crystal; space group; case; functional; result
Bi2CdK2Rb2; R-3m, #166; -; PBEsol; "reciprocal of the direction-averaged inverse hole effective mass 1.180 mₑ; Hill shear modulus 5.04 GPa; Young's modulus (Voigt–Reuss–Hill average) 13.13 GPa; elastic constant C11 20.47 GPa; elastic constant C12 6.76 GPa"
AlInPAs; P3m1, #156; +1.5% [1-100]/[0001] shear strain; r2SCAN; "mean nearest-neighbor separation 2.458 Å; shortest In–neighbor distance in the first coordination shell 2.526 Å; longest In–neighbour distance in the first coordination sphere 2.644 Å"
ordered Mg0.5Hg0.5O; R-3m, #166; at 16 GPa; TM; calculated direct band gap 2.177 eV
ZnSiAs2; R3m, #160; at 1.5 GPa; PET-OMat-S (machine-learned potential); minimum optical phonon frequency ω_min at the Γ point (imaginary modes negative) 56.88 cm⁻¹